{"compound": "Cu₃NbO₄", "space_group": "I4̄2m", "method": "HSE06 with spin-orbit coupling", "relative weight of the Rashba component in the HSE06 conduction-band-edge spin texture [%]": 0.00}
{"compound": "Zn₂In₂S₅", "space_group": "R3m", "method": "Boltzmann equation in r2SCAN+rVV10", "relative coherence contribution to the lattice thermal conductivity at room temperature (BTE, r2SCAN) [%]": 3.93, "κL anisotropy (max/min) at room temperature from the r²SCAN phonon BTE": 2.26, "lattice thermal conductivity along the least conductive direction at room temperature (dispersion-corrected r2SCAN) [W/m-K]": 1.88, "average frequency-normalised phonon broadening at room temperature from r2SCAN including dispersion interactions [%]": 3.8, "average κL at room temperature (BTE, r2SCAN) [W/m-K]": 3.46}
{"compound": "GdMo₂SiC", "space_group": "Cmcm", "method": "r2SCAN meta-GGA", "inverse absorption coefficient α⁻¹ at 30.4 nm from time-dependent density functional theory [nm]": 13.0, "inverse absorption coefficient α⁻¹ at 58.4 nm from time-dependent density functional theory [nm]": 13.9, "TDDFT reflectance at 30.4 nm [%]": 1.21, "TDDFT reflectance at 58.4 nm [%]": 7.8}
{"compound": "Ni₂Ga₂Si", "space_group": "P3̄m1", "method": "r2SCAN meta-GGA", "heat of formation [eV atom⁻¹]": -0.40}
{"compound": "Nb₈Fe", "space_group": "Fmmm", "method": "r2SCAN+rVV10", "spectral bandwidth of optical hyperbolicity [eV]": 0.00, "C*ab": 3, "perceptual lightness L*": 84, "a* (redness/greenness)": 0.00, "CIELAB b*": 3, "plasma energy (minimum over polarisation directions) [eV]": 3.99}
{"compound": "MgSb₄O₉", "space_group": "P2/c", "method": "r2SCAN, quasi-harmonic to first order", "mean linear thermal expansion coefficient at room temperature from r2SCAN [×10⁻⁶ K⁻¹]": 6.0, "linear thermal expansivity α averaged from 300 K to 1000 K using the r2SCAN meta-GGA [×10⁻⁶ K⁻¹]": 7.3, "mode-averaged Grüneisen parameter at room temperature calculated with the r²SCAN functional": 0.69, "constant-volume thermal pressure coefficient at room temperature from the r2SCAN functional [MPa/K]": 1.62, "linear thermal expansion coefficient along the a axis at room temperature (r2SCAN) [×10⁻⁶ K⁻¹]": -3.1, "coefficient of thermal expansion αb in the b direction at room temperature calculated with r2SCAN [×10⁻⁶ K⁻¹]": 12.5}
{"compound": "KCuO", "space_group": "I4/mmm", "expt.": "KCuO (KAgO type, I-4m2): density 3.32 g/cm³ (X-ray density)", "method": "r2SCAN meta-GGA", "density ρ [g/cm^3]": 3.37, "E_hull (compound itself excluded from the hull) [meV/atom]": -60, "cohesive energy of the solid [eV atom⁻¹]": 3.61}
{"compound": "La₂S₃", "space_group": "Pnma", "method": "DD-r2SCANH with spin-orbit coupling", "Eg^dir − Eg (DD-r2SCANH) [eV]": 0.00}
{"compound": "Ca2CuSi", "space_group": "R3m", "method": "r2SCAN meta-GGA", "remark": "the magnetic order is undecided", "maximum local magnetic moment [μB]": 0.02, "magnetization [T]": 0.03, "magnitude of the spin polarization at the Fermi level [%]": 1}
{"compound": "ZnBeGe₂N₄", "space_group": "Pc", "system": "temperature: 900, bands: hse06, carriers: electrons, doping: 19", "method": "AMSET without the carriers' screening of phonons (r2SCAN's bands fitted to HSE06's, with spin-orbit coupling)", "n-type carrier mobility at 900 K computed with AMSET [cm2/V·s]": 44, "AMSET electron mobility along the second-best axis at 900 K [cm2/V·s]": 42, "relative contribution of polar optical phonons to electron scattering in the pure crystal at 900 K [%]": 97, "polar optical phonon scattering rate of electrons in the pure crystal at 900 K [per ps]": 123.8, "electron mobility at n = 10¹⁹ cm⁻³ and 900 K (AMSET) [cm2/V·s]": 33, "AMSET n-type conductivity at 900 K for n = 10¹⁹ cm⁻³ [S/cm]": 53}
{"compound": "Mg3MnTe4", "space_group": "P-43m", "system": "temperature: 300, grain: 50", "method": "Boltzmann equation in r2SCAN", "r2SCAN BTE mode-averaged phonon linewidth normalized by frequency at room temperature [%]": 0.97, "relative coherence contribution to the lattice thermal conductivity at room temperature (BTE, r2SCAN) [%]": 1.33}
{"compound": "TaNb₁₂Al₃", "space_group": "Pmmm", "method": "r2SCAN meta-GGA", "K0 [GPa]": 170}